{"formula": "BaTeS3", "sg": "Pnma", "xc": "r²SCAN+rVV10 and r²SCAN", "mean energy of the longitudinal polar phonons [meV]": 21}
{"formula": "SrPtO3", "sg": "Cmcm", "xc": "r2SCAN meta-GGA", "mean energy of the longitudinal polar phonons [meV]": 53}